With rev-vdW-DF2, we obtain for Zr(cyclo[CCHCHCHCH])CpCl2 adsorbed on Al-terminated D023-ZrAl3(110) a shortest interfacial Zr–Al bond, adsorbate Zr to surface Al of 3.02 Å, a d_min(Zr_ads-Zr_surf) of 3.42 Å, a shortest interfacial C–Al bond, adsorbate C to surface Al of 2.05 Å, a shortest interfacial Cl–Al bond, adsorbate Cl to surface Al of 2.29 Å, a longest Zr-C bond length in the adsorbate of 2.59 Å and a longest intra-adsorbate C-C bond length of 1.49 Å.